First-principles data

Sc$_5$Ge$_4$ (Pnma); DFT (PBEsol); density 4.98 g/cm³; energy above competing phases -5 meV/atom; states at Fermi level 0.62 per eV per atom
RbNa$_2$BN$_2$ (I4/mmm); DFT (r2SCAN); density 3.01 g/cm³; energy above competing phases -49 meV/atom; cohesive energy 3.76 eV/atom
Na$_4$TaN$_3$ (Ibca); DFT (r2SCAN); density 4.46 g/cm³; energy above competing phases -42 meV/atom; cohesive energy 3.96 eV/atom
Co$_3$Ta$_4$Se$_{12}$ (P$\bar{1}$); r²SCAN+rVV10; density 7.64 g/cm³; energy above competing phases -8 meV/atom; cohesive energy 4.99 eV/atom